the gas-phase dissociative ionization e⁻ + XeF3 → XeF2 + F⁺ + 2 e⁻
functional: PBE0-D3(BJ)//ωB97X-D3(BJ)
remark: not checked against measurements
thermochemical reaction threshold ΔE(0 K): 17.72 eV

dissociative (e,2e) ionization of gas-phase FeCl₂(CO) to CO⁺ and neutral FeCl₂
functional: ωB97M-V//ωB97X-D3(BJ)
remark: not checked against measurements
thermochemical reaction threshold ΔE(0 K): 14.69 eV

beta-Ga₂O₃, Pt_Ga center, on Ga bonded to 6 O at 2.00 Å on average, magnetization 1 μB per cell at charge 0 and 0 μB per cell at charge -1
functional: HISS + one-dimensional multiphonon theory with HSE06 coupling
remark: such values missed their lab check badly, and real capture can be far faster
direct multiphonon electron capture cross-section at room temperature, charge state 0: 4.9e-17 cm²

bare ruthenium(0001), reaction Ru(chd)(CO)3 → Ru(chd)(CO)2* + CO* (Ru(chd)(CO)3 = tricarbonyl(1,3-cyclohexadiene)ruthenium) at a full inhibitor layer of (dimethylamino)trimethylsilane (bound by SiMe3(NMe2) → SiC5H14N* + ½ H2; 1.9 per nm²), less one molecule per cell,, lateral cell area: 1.57 nm²
functional: optB88-vdW//r²SCAN+rVV10
remark: not checked against measurements; the inhibitors move aside, over an unknown barrier
transition-state energy relative to the separated reactants: -3.29 eV
ΔE‡ (from the adsorbed state): 0.08 eV
increase in TS energy caused by the inhibitor, relative to the uninhibited surface, each at its best site: -0.06 eV
reaction energy to the adsorbed products, relative to the separated reactants: -3.93 eV